compound & case & functional & remark & result \\
\hline
SiMe3(OEt) adsorbed on amorphous Si2N2O with 1.7 NH2, 3.4 OH and 3.4 NH per nm² & coverage 0.85 per nm², intact & r²SCAN+rVV10 & one small patch, and a learned potential made the glass; the surface is metastable, as it has a lower form & net Bader charge of the adsorbate 0.02 e; shift in the local vacuum level above the surface upon adsorption -0.52 eV \\
MeCHO adsorbed on Si(100)-(2×1), with one Cl on each dimer atom & coverage 0.85 per nm², intact & r²SCAN+rVV10 & at best metastable, as a reacted form is lower in r2SCAN+rVV10 & net Bader charge of the adsorbate 0.00 e; shift in the local vacuum level above the surface upon adsorption 0.09 eV \\
Ga$_{2}$Cl$_{6}$/α-cristobalite SiO$_{2}$(101), single-silanol density 4.9 nm⁻² & not dissociated, surface concentration 0.61E14 cm-2 & r²SCAN+rVV10 & partly dissociated, with a bond stretched by over 18% & net Bader charge of the adsorbate -0.04 e; shift in the local vacuum level above the surface upon adsorption 0.49 eV \\
NH$_{2}$ on the bare NiAl(110) surface & not dissociated, surface concentration 1.08E14 cm-2 & r²SCAN+rVV10 & - & net Bader charge of the adsorbate -0.69 e; adsorption-induced work function change -0.49 eV; adsorbate spin magnetic moment from Hirshfeld partitioning (absolute value) 0.00 μ_B \\
SiHCl$_{3}$ on clean Ni(111) & not dissociated, surface concentration 1.20E14 cm-2 & r²SCAN+rVV10 & at best metastable, as a reacted form is lower in r2SCAN+rVV10 & net Bader charge of the adsorbate -0.03 e; adsorption-induced work function change -0.92 eV; adsorbate spin magnetic moment from Hirshfeld partitioning (absolute value) 0.03 μ_B \\
atomic H on Si-precovered Rh(211) (20.6 Si/nm²) & slab area 1.07 × 10⁻¹⁴ cm² per cell & rev-vdW-DF2 & the surface itself rearranges; the layer rearranges into a lower form than its reference & net Bader charge of the adsorbate -0.61 e; work function change upon adsorption, ΔΦ -0.01 eV; highest harmonic vibrational frequency of the adsorbate 2022 cm-1 \\
SiF$_{2}$ adsorbed on the hydrogen-terminated Si$_{0.5}$Ge$_{0.5}$(100) surface with a (2×1) dimer reconstruction and a single H on each dimer atom & not dissociated, surface concentration 0.82E14 cm-2 & r²SCAN+rVV10 & one random arrangement of the alloy; at best metastable, as a reacted form is lower in r2SCAN+rVV10 & net Bader charge of the adsorbate -0.07 e; shift in the local vacuum level above the surface upon adsorption 0.15 eV \\
pyridine adsorbed on bare monoclinic WO3(001) & not dissociated, surface concentration 0.92E14 cm-2 & r²SCAN+rVV10 & - & net Bader charge of the adsorbate 0.14 e; shift in the local vacuum level above the surface upon adsorption -1.30 eV \\
cyclic CCHCHCHCHCH adsorbed on the Cu(111) surface & - & rev-vdW-DF2 & - & net Bader charge of the adsorbate -0.35 e; adsorbate-induced work function change, one adsorbate per 0.9 nm² -0.71 eV; highest harmonic vibrational frequency of the adsorbate 3098 cm-1 \\
CH$_{3}$CH(CH$_{2}$)NC(CH$_{3}$)NCH(CH$_{3}$)CH$_{3}$/Co(0001) & - & rev-vdW-DF2 & - & net Bader charge of the adsorbate -0.97 e; adsorbate-induced work function change, one adsorbate per 1.33 nm² -1.12 eV; highest harmonic vibrational frequency of the adsorbate 3043 cm-1 \\
cyclo[CCH(O)CH2CH2CCHCH2CH] adsorbed on Ru(0001) & - & rev-vdW-DF2 & - & net Bader charge of the adsorbate -1.15 e; adsorbate-induced work function change, one adsorbate per 1.02 nm² -0.79 eV; highest harmonic vibrational frequency of the adsorbate 2995 cm-1 \\
C$_{2}$H$_{5}$ adsorbate on the Al/Rh-terminated RhAl(110) facet & - & rev-vdW-DF2 & - & net Bader charge of the adsorbate -0.20 e; adsorbate-induced work function change, one adsorbate per 1.01 nm² -0.22 eV; highest harmonic vibrational frequency of the adsorbate 2997 cm-1 \\
SiMe3(NHSiMe3) adsorbed on bare monoclinic HfO2(-111) & coverage 0.76 per nm², intact & r²SCAN+rVV10 & at best metastable, as a reacted form is lower in r2SCAN+rVV10 & net Bader charge of the adsorbate 0.07 e; shift in the local vacuum level above the surface upon adsorption -0.99 eV \\
Ta(CH3O)2 adsorbed on Al-terminated Al3Ta(110) & - & rev-vdW-DF2 & - & net Bader charge of the adsorbate -0.51 e; adsorbate-induced work function change, one adsorbate per 1.4 nm² -0.40 eV; highest harmonic vibrational frequency of the adsorbate 3011 cm-1 \\
CH$_{3}$CH$_{2}$C adsorbate on the Co/Si-terminated CoSi(100) facet & - & rev-vdW-DF2 & - & net Bader charge of the adsorbate -1.50 e; adsorbate-induced work function change, one adsorbate per 1.17 nm² -0.42 eV; highest harmonic vibrational frequency of the adsorbate 3025 cm-1 \\
H(ads) on bare GaAs(110), atomic adsorption & adsorbate loading of 0.74 per nm² & r²SCAN+rVV10 & - & net Bader charge of the adsorbate -0.21 e; shift in the local vacuum level above the surface upon adsorption -0.10 eV; adsorbate spin magnetic moment from Hirshfeld partitioning (absolute value) 0.00 μ_B \\
SiH4 adsorbed on bare GaSb(110) & coverage 0.63 per nm², intact & r²SCAN+rVV10 & - & net Bader charge of the adsorbate -0.01 e; shift in the local vacuum level above the surface upon adsorption -0.18 eV \\
SiH$_{2}$SiH$_{2}$/NbSi$_{2}$(10$\bar{1}$2) (Si-terminated) & - & rev-vdW-DF2 & an adsorbate has partly split & net Bader charge of the adsorbate -0.36 e; adsorbate-induced work function change, one adsorbate per 1.53 nm² -0.17 eV; highest harmonic vibrational frequency of the adsorbate 2114 cm-1 \\
SiH2(NHtBu)2 adsorbed on β-Si3N4(0001) with 6.0 F and 6.0 NH per nm² & coverage 0.67 per nm², intact & r²SCAN+rVV10 & - & net Bader charge of the adsorbate 0.07 e; shift in the local vacuum level above the surface upon adsorption -0.33 eV \\
CH$_{2}$ on CsCl-type RuSi(110) terminated by both Ru and Si & - & rev-vdW-DF2 & - & net Bader charge of the adsorbate -0.96 e; adsorbate-induced work function change, one adsorbate per 0.97 nm² -0.26 eV; highest harmonic vibrational frequency of the adsorbate 2989 cm-1 \\
Ti(OMe)4 adsorbed on bare NiSi(010), in the setting Pnma, whose b is the shortest axis & not dissociated, surface concentration 0.89E14 cm-2 & r²SCAN+rVV10 & partly dissociated, with a bond stretched by over 18%; the thin slab distorts; the surface is metastable, as it has a lower form & net Bader charge of the adsorbate -1.10 e; adsorption-induced work function change -1.56 eV \\
dicobalt hexacarbonyl tert-butylacetylene adsorbed on fluorinated β-Ga2O3(010), with 2.9 terminal F and 8.7 bridging F per nm² & not dissociated, surface concentration 0.73E14 cm-2 & r²SCAN+rVV10 & the surface is metastable, as it has a lower form & net Bader charge of the adsorbate 0.13 e; shift in the local vacuum level above the surface upon adsorption -0.76 eV \\
Al(CH$_{3}$CH(CH$_{2}$)CH$_{3}$)2/Al$_{3}$Ti(110) (Al-terminated) & - & rev-vdW-DF2 & some starts fell apart, so it may be short-lived & net Bader charge of the adsorbate -0.11 e; adsorbate-induced work function change, one adsorbate per 1.4 nm² -0.07 eV; highest harmonic vibrational frequency of the adsorbate 3000 cm-1 \\
SiCl4 adsorbed on a free monolayer of h-BN & coverage 0.74 per nm², intact & r²SCAN+rVV10 & - & net Bader charge of the adsorbate 0.00 e; shift in the local vacuum level above the surface upon adsorption -0.01 eV \\